At the LC-ωPBE-D3(BJ)/SMD//B3LYP-D4 level, the aqueous cleavage of the B-O bond of B(OH)F-OSi(OH)3 (a cluster model of borosilicate glass) by OH⁻ (3 further explicit waters, etchant at 1 mol/L, associative path) (remark: this method missed its lab check; the change with temperature is unreliable) shows a log₁₀(k_TST/s⁻¹) per bond (80 °C, [etchant] = 1 M) of 2.7.
At the harmonic transition-state theory on optB88-vdW//rev-vdW-DF2 level, the reaction SiH3SiH2* → SiH3* + SiH2* on Si-terminated TiSi(210) (axes b < c < a) (remark: the same calculation in rev-vdW-DF2 missed its lab check on barriers) shows a lg(k_fwd/s⁻¹) at 200 °C of 4.2, a lg(k_fwd/s⁻¹) at 300 °C of 5.8, a lg(k_fwd/s⁻¹) at 400 °C of 6.9 and a log10 of the site-normalized backward rate constant in s⁻¹ at unit coverages, 300 °C of 8.0.
According to PBEsol, Cl substituting for Al at the coincidence interface of Al3Sc(111) with Si-terminated 3C-SiC(111) (interfacial solute density of one atom per 1.16 nm², 4:13 surface cells in coincidence at 13.9°, SiC side strained by 4.1% and 4.1%) (remark: the same calculation in r2SCAN missed its lab check; an idealized interface, with no sites tried inside the SiC; the conductor would break within itself first) has a change in ideal work of separation per segregant atom, Rice-Wang thermodynamic model, segregant on the Al3Sc fracture surface (negative if embrittling) of -1.49 eV.
At the DD-PBE0 on HSE06 geometries level, a vacant hafnium site (VHf) in ordered Hf0.5Zr0.5O2 (Pc, #7) (polar orthorhombic phase, Hf and Zr in alternate (001) planes, charge -3, spin 1/2, about C1 symmetry, nucleus: Zr with 7 O at 2.03 to 2.31 Å, 4.14 Å from the atom with the most spin) (remark: this charge is never the stable one) shows a C_Q(⁹¹Zr) of 23.8 MHz and a Voronoi atomic spin population ρ of 0.008 electrons.
At the PBEsol level, samarium-doped HfO2 in the polar Pca2_1 phase, Sm on 18.8% of cation sites with compensating V_O on 4.69% of O sites (stress-free, one Hf26Sm6O61 SQS, monodomain, 1 = long axis, 3 = polarization direction with fluorite as the nonpolar reference) (remark: not checked against measurements; the polar phase is strongly distorted) shows a stiffness matrix element C44 of 74 GPa, a stiffness matrix element C55 of 62 GPa and a stiffness matrix element C66 of 76 GPa.
At the r²SCAN level, an O atom (bonded to 1 In, 1 Ga and 1 Zn; 3.82 Å from the defect) at an O vacancy (charge +2; the missing O was bonded to 1 In, 1 Ga and 2 Zn; nearest metals In at 2.2 Å, Ga at 2.4 Å, Zn at 2.4 Å, Zn at 2.5 Å and In at 3.6 Å) in a-InGaZnO4 (cooling rate 270 K/ps) (remark: not checked against measurements; a learned potential made the glass; without the cell's charged background, about 0.2 eV higher per unit of positive charge; with the core hole its sign may differ) shows an initial-state contribution to the O 1s binding energy shift from the average over O atoms in the defect-free film of -0.47 eV and an initial-state O 1s core-level binding energy shift relative to the same atom in the defect-free structure of -0.03 eV.
According to BEEF-vdW on rescaled rev-vdW-DF2 geometries, a layer of atomic H on the Pt(111) surface (14.8 × 10¹⁴ H atoms/cm²) (remark: the same calculation in rev-vdW-DF2 missed its lab check on pure metals) has a mean adsorption energy per H atom (H taken from gaseous ½ H2, negative if exothermic) of -0.19 eV.
At the r²SCAN level, a Zn atom (bonded to 4 O; 3.40 Å from the defect) at an O vacancy (charge 0; the missing O was bonded to 3 In and 1 Zn; nearest metals In at 2.0 Å, In at 2.4 Å, Zn at 2.6 Å, In at 2.8 Å and Zn at 3.4 Å) in amorphous In-Zn-O with In:Zn = 1:1 (remark: such values missed their lab check; a learned potential made the glass) shows a ⁶⁷Zn NMR quadrupolar coupling parameter C_Q of -15.8 MHz and an electric field gradient asymmetry parameter of 0.70.
According to r2SCAN+rVV10, a C atom (in C4F5; bonded to 2 C) of reacted hexafluorobutadiene (split into C4F5 (on Hf and O) and F (on Hf)) on bare (-111) surface of monoclinic HfO2 (coverage 0.76 × 10¹⁴ cm⁻²) (remark: other products may be lower) has a shortest C–C bond length of 1.28 angstrom, a longest C–C bond length of 1.30 angstrom and a height z (z = 0 at the top heavy atom of the adsorbate-free surface) of 3.1 angstrom.
According to r2SCAN+rVV10, a lanthanum-on-germanium substitution (LaGe) in α-GeTe has a d_NN(La–Te) at q = +1 of 3.12 angstrom and a La dopant offset from the lattice site at q = +1 of 0.38 angstrom.
At the B2GP-PLYP-D3(BJ)//ωB97X-D3(BJ) level, the gas-phase dissociative ionization e⁻ + B(vinyl) → B⁺ + C2H3 + 2 e⁻ (remark: not checked against measurements) shows a thermochemical threshold at 0 K of 12.67 eV.
At the PBE0-D3(BJ)/SMD//B3LYP-D4 with no outer waters level, the aqueous conversion of [VO2(C3H2O4)(H2O)]⁻ (distorted trigonal bipyramidal, singlet, ligand bound by 2 carboxyl O) to [VO2(C3H2O4)(H2O)2]⁻ (octahedral, singlet, ligand bound by 2 carboxyl O) (balanced by liquid water; ligand, in any protonation state: malonate) (remark: not checked against measurements) shows a standard Gibbs energy change at 25 °C of 23.1 kJ mol⁻¹.